Within r²SCAN, NiCuSi2 (space group I-4m2) is found to have a mass per unit volume of 5.89 g/cm3, an energy relative to competing phases of 25 meV per atom, an E_coh per atom of 4.73 eV atom⁻¹ and a Fermi-level density of states of 0.24 per eV per atom.
Within r²SCAN, CoIn2Sc (space group Fm-3m) is found to have a mass per unit volume of 7.42 g/cm3, an energy relative to competing phases of 233 meV per atom, an E_coh per atom of 3.51 eV atom⁻¹ and a Fermi-level density of states of 0.28 per eV per atom.
Within r²SCAN, B6Ru8Ti3 (space group Pbam) (spin polarisation off) is found to have a mass per unit volume of 8.77 g/cm3, an E_coh per atom of 6.59 eV atom⁻¹ and a Fermi-level density of states of 0.209 per eV per atom.
Within r²SCAN, FeNi2Re (space group C2/m) is found to have a mass per unit volume of 12.25 g/cm3, an energy relative to competing phases of 102 meV per atom, an E_coh per atom of 5.39 eV atom⁻¹ and a Fermi-level density of states of 0.61 per eV per atom.
Ge2Se4Ta (space group P-3m1) was studied in r²SCAN+rVV10, where its mass per unit volume equals 6.64 g/cm3, its energy relative to competing phases equals 28 meV per atom, its E_coh per atom equals 4.41 eV atom⁻¹ and its Fermi-level density of states equals 0.22 per eV per atom.
Pd2S (space group P41212) was studied in r²SCAN+rVV10, where its mass per unit volume equals 8.58 g/cm3, its energy relative to competing phases equals 123 meV per atom, its E_coh per atom equals 4.21 eV atom⁻¹ and its Fermi-level density of states equals 0.23 per eV per atom.
HoNiPb5 (space group Pmm2) was studied in r²SCAN, where its mass per unit volume equals 11.02 g/cm3, its energy relative to competing phases equals 34 meV per atom and its Fermi-level density of states equals 0.74 per eV per atom.
SrSnO (space group P3m1) was studied in r²SCAN, where its mass per unit volume equals 5.80 g/cm3, its energy relative to competing phases equals 259 meV per atom, its E_coh per atom equals 4.36 eV atom⁻¹ and its Fermi-level density of states equals 0.21 per eV per atom.
Ag3PtSbTe4 (space group P-3m1) was studied in r²SCAN+rVV10, where its mass per unit volume equals 8.40 g/cm3, its energy relative to competing phases equals 99 meV per atom, its E_coh per atom equals 3.27 eV atom⁻¹ and its Fermi-level density of states equals 0.27 per eV per atom.
AgF2Hg (space group I4/mmm) was studied in r²SCAN, where its mass per unit volume equals 8.91 g/cm3, its energy relative to competing phases equals 45 meV per atom and its E_coh per atom equals 2.49 eV atom⁻¹.
Within r²SCAN, O12Sc2Si3Sr3 (space group Ia-3d) is found to have a mass per unit volume of 4.23 g/cm3, an energy relative to competing phases of 4 meV per atom and an E_coh per atom of 6.49 eV atom⁻¹.
Within r²SCAN+rVV10, MgO6SnZr2 (space group Pmc21) is found to have a mass per unit volume of 5.53 g/cm3, an energy relative to competing phases of 198 meV per atom and an E_coh per atom of 6.42 eV atom⁻¹.
Within r²SCAN, BeO2Sr (space group I-42d) is found to have a mass per unit volume of 4.75 g/cm3 and an E_coh per atom of 5.62 eV atom⁻¹.
VTe (space group R-3m) was studied in r²SCAN+rVV10, where its mass per unit volume equals 6.39 g/cm3 and its E_coh per atom equals 4.22 eV atom⁻¹.
Mo2Te3 (space group P63/mcm) was studied in r²SCAN+rVV10, where its mass per unit volume equals 7.62 g/cm3, its energy relative to competing phases equals 255 meV per atom, its E_coh per atom equals 3.94 eV atom⁻¹ and its Fermi-level density of states equals 0.24 per eV per atom.
ordered GaSb0.5As1.5 (space group Cm) was studied in r²SCAN+rVV10, where its mass per unit volume equals 5.62 g/cm3, its energy relative to competing phases equals 80 meV per atom, its E_coh per atom equals 3.22 eV atom⁻¹ and its Fermi-level density of states equals 0.13 per eV per atom.